Simulation summary

| formula | space group | system | theory | remark | result |
|---|---|---|---|---|---|
| the reaction AlH2F* → AlH2* + F* on Al/Rh-terminated RhAl(110) | - | - | RPBE//rev-vdW-DF2 | the saddle has no imaginary mode on a rigid slab | activation energy from the adsorbed reactant 1.55 eV; transition-state energy relative to the gas-phase reactant -1.03 eV |
| perovskite compound LaAlO$_3$ | - | (001) thin film, +2% in-plane biaxial strain, Imma symmetry | DD-PBE0 on r²SCAN+rVV10 geometries | not checked against measurements | calculated E$_g$ 5.29 eV |
| clean TiN(100) | - | reaction EtOH → C2H5O* + H* (by C-H scission, with the H going to the surface's N; EtOH = ethanol), A = 1.16 nm² per cell | rev-vdW-DF2//r²SCAN+rVV10 | not checked against measurements | E(adsorbed products) − E(separated reactants) 0.35 eV |
| bare Ru(0001) slab | - | O atom (bonded to C; one of 3 alike) of intact adsorbed W(CO)6, at a coverage of 0.99/nm² | r²SCAN ΔSCF on r²SCAN+rVV10 geometries | its lab check passed, but had no case like this; at best metastable, as a reacted form is lower; a charge-transfer final state, so the main line may lie higher | O 1s BE (vs. E$_F$, one-point calibration to experiment) 532.29 eV |
| an O vacancy near the interface of amorphous HfO2 on amorphous SiO2 | - | 0.8 Å into the amorphous SiO2 from interface 1, total charge 0, reaction: the O vacancy + H2 → 2 H on its cations | HSE06 + transition-state theory with a kT/h prefactor | one path at one site in one model; the bonds that change differ from those named; may include a change elsewhere in the stack; not checked against measurements | log10 of the ZPE-corrected forward rate constant in s⁻¹ at 125 °C -22.7; log10 of the ZPE-corrected forward rate constant in s⁻¹ at 400 °C -7.9; base-10 logarithm of the reverse rate constant (s⁻¹) including zero-point energy at 125 °C -9.5; base-10 logarithm of the reverse rate constant (s⁻¹) including zero-point energy at 400 °C -0.1 |
| gas-phase reaction HfCl3(NHEt) → HfCl3(NH2) + C2H4 | - | - | transition-state theory on CCSD(T)//PBE0-D3(BJ) | not checked against measurements | log10 of the high-pressure-limit rate constant in s⁻¹ at 200 °C -21.0; log10 of the high-pressure-limit rate constant in s⁻¹ at 300 °C -14.9; log10 of the high-pressure-limit rate constant in s⁻¹ at 400 °C -10.6 |
| Cl substituting for Ni at the coincidence interface of Pnma NiSi(010) with Ta-terminated WC-type TaN(0001) | - | interfacial solute density of one atom per 1.42 nm², 5:19 surface cells in coincidence at 7.4°, TaN side strained by 3.5% and -3% | DFT-PBEsol | the same calculation in r2SCAN missed its lab check; an idealized interface, with no sites tried inside the TaN; the conductor would break within itself first | ΔW$_{sep}$ per solute atom (Rice-Wang), solute on the NiSi fracture surface, negative for embrittlement -3.57 eV |
| SiBr$_3$Cl(ads) → SiBr$_2$Cl(ads) + Br(ads) on C54-TiSi$_2$(131) (Si/Ti termination, a < b < c) | - | - | r²SCAN+rVV10//rev-vdW-DF2 | the same calculation in rev-vdW-DF2 missed its lab check; it probably has a faster way to split; no saddle, as the path falls straight to the products; a reactant or product has no intact minimum | top of the proposed energy profile, with the gas-phase reactant as the zero of energy -0.98 eV |
| 4H-SiC(0001), with one H on each top Si atom, after adsorbing 12.2 H per nm² | - | reaction H(g) → H(surface), surface area of 0.98 nm² per cell | RPBE//r²SCAN+rVV10 | r2SCAN+rVV10 missed its lab check on metals; a rebuilt layer, which a real surface needn't reach; on the hexagonally stacked one of this polytype's two terraces | mean ΔE$_{rxn}$ from zero up to this coverage -2.07 eV |
| theta-Al$_2$O$_3$ | C2/m | vacancy–vacancy complex (V$_{\mathrm{O}}$–V$_{\mathrm{Al}}$), charge 0, spin 1/2, on the Al site with 4 O at a mean 1.77 Å and the O site with 3 Al at a mean 1.83 Å, about Cs symmetry, nucleus: O with 2 Al at 1.89 Å, with the most spin | DFT-HSE06 | - | ¹⁷O isotropic hyperfine coupling constant -49.4 MHz; b(¹⁷O) in A∥ = a + 2b -133 MHz; ¹⁷O quadrupole coupling constant -15.4 MHz; quadrupolar asymmetry parameter η$_Q$ 0.23; Voronoi spin population of the atom 0.899 electrons; integrated s spin density inside the atomic PAW sphere 0.013 electrons |
| gas-phase reaction Se(nPr)Cl → SeCl + nPr | - | - | a collision-limit estimate on r²SCAN-D4//PBE0-D3(BJ) | not checked against measurements | upper bound on log10(k∞/s⁻¹) at 200 °C -7.5; upper bound on log10(k∞/s⁻¹) at 300 °C -2.9; upper bound on log10(k∞/s⁻¹) at 400 °C 0.3 |
| InGaZnO$_4$ in the amorphous phase | - | O atom (bonded to 2 In, 1 Ga and 1 Zn; 3.98 Å from the defect) at interstitial H (charge +1; as a hydroxyl; nearest metals Zn at 2.2 Å, In at 2.6 Å, Ga at 2.7 Å, In at 2.8 Å and Ga at 2.9 Å) | DFT-r2SCAN | such values missed their lab check; a learned potential made the glass | C_Q (e²qQ/h) of ¹⁷O 3.05 MHz; η$_Q$ 0.77 |